First-principles data

| formula | system | method | remark | log₁₀ of the second-order rate constant (cm³ molecule⁻¹ s⁻¹) in the infinite-pressure limit at 100 °C | log₁₀ of the second-order rate constant (cm³ molecule⁻¹ s⁻¹) in the infinite-pressure limit at 200 °C | log₁₀ of the second-order rate constant (cm³ molecule⁻¹ s⁻¹) in the infinite-pressure limit at 300 °C | log₁₀ of the second-order rate constant (cm³ molecule⁻¹ s⁻¹) in the infinite-pressure limit at 400 °C |
|---|---|---|---|---|---|---|---|
| the gas-phase reaction Si(CH3)2(N(CH3)2)2 + Si(OH)(OSiH3)3 → Si(CH3)2(N(CH3)2)(OSi(OSiH3)3) + HN(CH3)2 | second reactant: a molecular model of a lone silanol; surface modeled: silica | transition-state theory with Eckart tunneling on r2SCAN-D4//ωB97X-D3(BJ) | not checked against measurements; part of the path wasn't followed, so the barrier may be higher | -21.9 | -21.2 | -20.7 | -20.3 |
| gas-phase ligand exchange Pt(MeCp)(CH3)3 + Si2H6 → PtH(MeCp)(CH3)2 + CH3SiH2SiH3 | - | transition-state theory with Eckart tunneling on PW6B95-D3(BJ)//ωB97X-D3(BJ) | not checked against measurements; part of the path wasn't followed, so the barrier may be higher | -34.3 | -30.3 | -27.6 | -25.7 |
| the gas-phase ligand exchange WOCl4 + Al(C2H5)3 → WO(C2H5)Cl3 + Al(C2H5)2Cl | - | transition-state theory with Eckart tunneling on PBE0-D3(BJ)//ωB97X-D3(BJ) | not checked against measurements; overstated, as the saddle lies below the reactants | -13.7 | -14.2 | -14.5 | -14.7 |
| gas-phase formation of MoO2(CH3O)F and HF from MoO2F2 and CH3OH by protonolysis | - | transition-state theory with Eckart tunneling on CCSD(T)//ωB97X-D3(BJ) | the same calculation in ωB97M-V missed its lab check on rates; its basis overbinds saddles with such heavy atoms, so the barrier is probably too low | -14.6 | -14.5 | -14.5 | -14.4 |
| gas-phase reaction Si(CH3)2(N(CH3)2)2 + SiH(OSiH3)3 → SiH(CH3)2(N(CH3)2) + Si(OSiH3)3(N(CH3)2) | second reactant: a molecular model of a hydride; surface modeled: silica | transition-state theory with Eckart tunneling on ωB97M-V//ωB97X-D3(BJ) | not checked against measurements | -31.5 | -28.5 | -26.5 | -25.1 |
| gas-phase silylation Nb((CH3)3CN)(N(CH3)2)3 + Si2H6 → Nb((CH3)3CN)(N(CH3)2)2(SiH3) + SiH3N(CH3)2 | - | transition-state theory with Eckart tunneling on r2SCAN-D4//ωB97X-D3(BJ) | not checked against measurements | -23.9 | -22.2 | -21.1 | -20.3 |
| RhCl(PF3)2 + SiH2Cl2 → RhH(PF3)2 + SiHCl3 (gas-phase ligand exchange) | - | transition-state theory with Eckart tunneling on ωB97M-V//ωB97X-D3(BJ) | not checked against measurements; overstated, as the saddle lies below the reactants | -9.8 | -10.7 | -11.5 | -12.1 |
| homogeneous gas-phase silylation step Ga(CH3)3 + SiHCl3 → Ga(SiCl3)(CH3)2 + CH4 | - | transition-state theory with Eckart tunneling on CCSD(T)//ωB97X-D3(BJ) | not checked against measurements; its basis overbinds saddles with such heavy atoms, so the barrier is probably too low | -32.8 | -29.1 | -26.5 | -24.7 |
| gas-phase reaction Hf(CH3O)3Cp + SiH3OH → Hf(OSiH3)(CH3O)3 + CpH | second reactant: a molecular model of a lone silanol, in its smallest model; surface modeled: silica | transition-state theory with Eckart tunneling on PBE0-D3(BJ)//ωB97X-D3(BJ) | not checked against measurements | -20.4 | -19.4 | -18.7 | -18.2 |
| gas-phase reaction Hf(CH3)2Cp2 + Si(OH)(CH3)(OSiH3)2 → Hf(OSi(CH3)(OSiH3)2)(CH3)2Cp + CpH | second reactant: a molecular model of a silanol beside a methyl; surface modeled: a low-k organosilicate | transition-state theory with Eckart tunneling on PBE0-D3(BJ)//ωB97X-D3(BJ) | not checked against measurements; part of the path wasn't followed, so the barrier may be higher | -23.7 | -22.4 | -21.5 | -20.8 |
| gas-phase reaction Mo(MeCp)(CO)(NO) + SiH3OH → MoH(OSiH3)(MeCp)(CO)(NO) | second reactant: a molecular model of a lone silanol, in its smallest model; surface modeled: silica | transition-state theory with Eckart tunneling on PBE0-D3(BJ)//ωB97X-D3(BJ) | not checked against measurements; overstated, as the saddle lies below the reactants | -11.8 | -12.6 | -13.0 | -13.4 |
| the gas-phase oxidative addition Pt(CH3)2(cod) + HCl → PtH(CH3)2(cod)Cl | cod: 1,5-cyclooctadiene | transition-state theory with Eckart tunneling on PW6B95-D3(BJ)//ωB97X-D3(BJ) | the same calculation in ωB97M-V missed its lab check on rates; may be far slower at low pressure | -26.8 | -23.9 | -22.0 | -20.6 |
| the gas-phase addition Nb((CH3)3CN)(N(CH3)2)3 + H2O → Nb((CH3)3CNH)(N(CH3)2)3(OH) | - | transition-state theory with Eckart tunneling on ωB97M-V//ωB97X-D3(BJ) | not checked against measurements; may be far slower at low pressure | -17.5 | -16.7 | -16.1 | -15.6 |
| homogeneous gas reaction AlH(CH3)2 + CH3 → Al(CH3)2 + CH4 (abstraction route) | - | transition-state theory with Eckart tunneling on CCSD(T)//ωB97X-D3(BJ) | this method's rates of abstraction were about tenfold off measurements | -15.3 | -14.9 | -14.6 | -14.3 |
| gas-phase ligand exchange Cu(iPr-amd) + Al(CH3)2Cl → CuCl + Al(iPr-amd)(CH3)2 | iPr-amd: N,N'-diisopropylacetamidinate | transition-state theory with Eckart tunneling on ωB97M-V//ωB97X-D3(BJ) | not checked against measurements; in ωB97M-V at 300 °C it's limited by collisions, so only an upper bound; overstated, as the saddle lies below the reactants; the pair may be trapped as a complex | -9.6 | -9.5 | -9.5 | -9.4 |
| homogeneous gas-phase silylation step TiI4 + SiHCl3 → Ti(SiCl3)I3 + HI | - | transition-state theory with Eckart tunneling on ωB97M-V//ωB97X-D3(BJ) | not checked against measurements | -41.1 | -35.4 | -31.7 | -29.0 |